Calculated properties

[r2SCAN] VCrFeSi in F-43m (remark: doubtful): computed band gap = 0.00 eV
[WC] InGeGaTe3 in P3m1, (11-20) surface, 4.2 Å film: computed band gap = 0.61 eV
[HSE06] GeTe2(110) surface in I-42d, d_slab = 12.3 Å: computed band gap = 0.00 eV; vs observed: GeTe2 (phase not stated): optical gap 0.84 eV (film, annealed at 80 °C, partly crystallised, Tauc plot)
[revTPSS] W2HfTiSi2Ge6 in C2: computed band gap = 0.00 eV
[HSE06] HgTlCl in P4/nmm, (100) surface, 8.7 Å film: computed band gap = 1.93 eV
[HSE06] Ti2MoAl3(100) surface in Cmmm, d_slab = 8.1 Å: computed band gap = 0.00 eV
[optB88-vdW] La2SbBr2 in P-3m1: computed band gap = 0.00 eV
[HSE06] BiAlO3, thin film exposing the (001) face, thickness t ≈ 10 Å (ordered-cell indices): computed band gap = 2.99 eV
[PBEsol] FeZn2(010) surface in Cmcm, d_slab = 13.9 Å: computed band gap = 0.00 eV
[HSEsol] Ba2SrS3(10-10) surface in P-3m1, d_slab = 11.4 Å: computed band gap = 2.11 eV
[r2SCAN+rVV10] LiPtSn in F-43m: computed band gap = 0.00 eV
[PBEsol] Ta5Mo3(110) surface in P4/mmm, d_slab = 4.5 Å: computed band gap = 0.00 eV
[HISS] LuCo2Ge2 in I4/mmm, (100) surface, 5.8 Å film: computed band gap = 0.00 eV
[GAM] ZrTi2Ru3 in P4/mmm: computed band gap = 0.00 eV
[PBEsol] CrIr in P4/mmm, (101) surface, 6.4 Å film (remark: doubtful): computed band gap = 0.00 eV
[HSE06] K2LiInAs2(110) surface in Cmce, d_slab = 9.9 Å: computed band gap = 1.36 eV